Simulation summary

orthorhombic CeNiGa [Pnma] by DFT-r2SCAN => 5d-projected electron count per Ce site in the occupied bands 2.5, mean energy of the filled cerium 5d states measured from the Fermi level -2.34 eV, 4f-projected electron count per Ce site in the occupied bands 1.1, mean energy of the filled cerium 4f states measured from the Fermi level -0.44 eV, 3d-projected electron count per Ni site in the occupied bands 8.8, mean energy of the filled nickel 3d states measured from the Fermi level -1.95 eV
orthorhombic Ba₂AlBiSb [Pmmn] by DFT-HSE06 => theoretical Eg 0.00 eV